## ZrAsBr, S substituting for Br in a sheet, 1 in 12
SevenNet-l3i5+D3(BJ) (machine-learned potential) results
energy of substitution: -0.10 eV

## monoclinic Hf2ZrS6 (space group No. 12)
PET-OMAD-S+D3(BJ) (machine-learned potential) results
formation energy per atom: -1.71 eV per atom